DFT results

ZB GaAs, C(As)-V(As) complex, net spin 0 μB at charge 0 and 1 μB at charge -1, in a metastable form at charge 0 / HISS (remark: one charge is never the lowest (negative U); such values missed their lab check) / vertical absorption energy for exciting an electron from the defect at charge -1 to the conduction band: 0.79 eV / E_em for hole capture at q = -1 (vertical, if radiative): 0.93 eV
diamond cubic Si (Fd-3m), B on Si's site next to interstitial C, net spin 0 μB at charge +1 and 1 μB at charge 0 / HISS (remark: such values missed their lab check) / vertical absorption energy for exciting an electron from the defect at charge 0 to the conduction band: 1.41 eV
monoclinic HfO2 (P21/c), Y on Hf's site next to a vacancy of O, on the O site with 3 Hf neighbours at a mean 2.08 Å, net spin 0 μB at charge -1 and 1 μB at charge -2 / DFT-HSE06 (remark: the pair isn't bound at some charges; such energies were too low in their lab check) / vertical absorption energy for exciting an electron from the defect at charge -2 to the conduction band: 0.94 eV
cubic Y2O3 (Ia-3), Mn on the Y site, yttrium site having 6 oxygen neighbours, mean distance 2.28 Å, excess of spin-up over spin-down worth 4 μB at charge +2 and 3 μB at charge +1 / DFT-HSE06 (remark: the same atoms are lower as another defect; the host also self-traps holes; such energies were too low in their lab check) / vertical optical transition energy for hole ionization at q = +2: 1.70 eV
beta-Ga₂O₃ (No. 12), point defect Sb(Ga), on the Ga site with 6 O neighbours at a mean 2.00 Å, net spin 1 μB at charge +1 and 0 μB at charge 0 / DFT-r2SCAN (remark: one charge is never the lowest (negative U); such energies were too low in their lab check) / vertical absorption energy for exciting an electron from the defect at charge 0 to the conduction band: 1.60 eV
rutile TiO2 (P42/mnm), Cu on Ti's site, net spin 1 μB at charge -2 and 0 μB at charge -3 / DD-r2SCAN (remark: a lower electronic state was found; depends on the cell's size; such values missed their lab check) / vertical absorption energy for exciting an electron from the defect at charge -3 to the conduction band: 1.29 eV
α-quartz SiO₂ (No. 154), B(Si)-P(Si) complex, net spin 1 μB at charge -1 and 0 μB at charge -2, in a metastable form at charge -1 / DFT-r2SCAN (remark: one charge is never the lowest (negative U); the pair isn't bound at some charges; such energies were too low in their lab check) / vertical absorption energy for exciting an electron from the defect at charge -2 to the conduction band: 4.33 eV / E_em for hole capture at q = -2 (vertical, if radiative): 2.28 eV
quartz-type GeO₂, point defect V(Ge), net spin 0 μB at charge -2 and 1 μB at charge -3, in a metastable form at charge -2 / DFT-HSE06 (remark: a lower electronic state was found; one charge is never the lowest (negative U); an unsure charge correction; such energies were too low in their lab check) / vertical absorption energy for exciting an electron from the defect at charge -3 to the conduction band: 5.19 eV / E_em for hole capture at q = -3 (vertical, if radiative): 0.39 eV
monoclinic ZrO₂, point defect Sc(Zr), net spin 2 μB at charge +1 and 1 μB at charge 0, in a metastable form at charge 0 / HISS (remark: the same atoms are lower as another defect; the host also self-traps holes; such values missed their lab check) / vertical optical transition energy for hole ionization at q = +1: 2.38 eV
hexagonal GaN, Sn(Ga)-Hᵢ complex, net spin 0 μB at charge +2 and 1 μB at charge +1, in a metastable form at charge +2 / DFT-HSE06 (remark: one charge is never the lowest (negative U); the pair isn't bound at some charges; such energies were too low in their lab check) / vertical absorption energy for exciting an electron from the defect at charge +1 to the conduction band: 2.29 eV / E_em for hole capture at q = +1 (vertical, if radiative): 0.92 eV
InGaZnO4 (P2/m), Hf on In's site next to interstitial O, with its cations ordered, on the In site with 6 O neighbours at a mean 2.19 Å, net spin 1 μB at charge 0 and 0 μB at charge -1 / DFT-r2SCAN (remark: one charge is never the lowest (negative U); such energies were too low in their lab check) / vertical absorption energy for exciting an electron from the defect at charge -1 to the conduction band: 1.46 eV / E_em for hole capture at q = -1 (vertical, if radiative): 0.33 eV
corundum (Al₂O₃), point defect F(O), net spin 1 μB at charge 0 and 0 μB at charge -1 / DFT-r2SCAN (remark: one charge is never the lowest (negative U); it has rearranged away from the named sites; such energies were too low in their lab check) / vertical absorption energy for exciting an electron from the defect at charge -1 to the conduction band: 3.49 eV / E_em for hole capture at q = -1 (vertical, if radiative): 3.66 eV